With r²SCAN+rVV10, we obtain for the reaction Si-O + NH3 → Si-NH2 + H-O of one molecule with one Si-O bond in HfSiO4 with an amorphous structure (one representative bond, r = 1.59 Å, attacked atom Si (neighbors O ×4), leaving atom O (neighbors Si ×1, Hf ×1, bond angle 157°)) (remark: a learned potential made the glass; the attacked bond doesn't fully break) a calculated HOMO–LUMO gap of the product cell at Γ of 4.62 eV.